Crystal	Symmetry	System	expt.	Theory	Refractive index at 589 nm with excitons
B1 aluminum nitride	-	-	AlN (wurtzite, P63mc): refractive index = 2.15 (300 K, infrared)	HSE06+BSE	2.381
CaMgS2	P4/mmm	ε_biax = +3.6% in the (001) plane	-	HSE06+BSE	2.597
wurtzite AlAs	P63mc	-	AlAs (F-43m): refractive index = 3.1 (approximate)	G0W0+BSE	3.228
gamma-Si3N4	Fd-3m	+1.8% shear strain between [001] and [110]	unstrained Si3N4 (amorphous, noncrystalline): refractive index = 2.022 (at 619.9 nm)	HSE06+BSE	2.331
FrRb3I4	Cmmm	on the lattice of FrK3I4	-	HSE06+BSE	1.937
AlSbO3	R3m	-	-	HSE06+BSE	2.407
TlBiF4	R-3m	-	-	HSE06+BSE	2.084
LiNbO3-type zinc metastannate	-	ε_[0001] = +2.25%, uniaxial	-	HSE06+BSE	2.113
magnesium metasilicate	R32	pressurized to 8 GPa	MgSiO3 (enstatite) at ambient pressure: refractive index = 1.66 (at 589 nm, single listed value)	G0W0+BSE	1.732
CdZn4O5	I4/mmm	-	-	HSE06+BSE	2.324
Ba3HfZr2O9	P-3m1	+2.25% shear strain between [0001] and [11-20]	-	G0W0+BSE	2.200
MgZnO2	Cmmm	-	-	HSE06+BSE	1.933
AlInO2	I4mm	ε_[110] = +1%, uniaxial	-	HSE06+BSE	2.485
Mg4ZnO5	I4/m	-	-	HSE06+BSE	1.858
HZO	Pmn2_1	-	-	HSE06+BSE	2.405
CsRbAl2S4	C2	-	-	HSE06+BSE	2.057